| crystal | case | functional | remark | ¹⁷O quadrupolar coupling constant C_Q [MHz] |
|---|---|---|---|---|
| amorphous InGaZnO4 of low density (4.75 g/cm³) | O atom (bonded to 2 In, 1 Ga and 1 Zn; 2.67 Å from the defect) at an O vacancy holding one H (charge +1; as H on metal; the missing O was bonded to 2 Ga and 1 Zn; nearest metals Zn at 2.0 Å, Ga at 2.5 Å, Ga at 3.3 Å, In at 3.6 Å and In at 3.7 Å) | LAK on r²SCAN geometries | such values missed their lab check; a learned potential made the glass; includes a lasting rearrangement of the glass | -3.06 |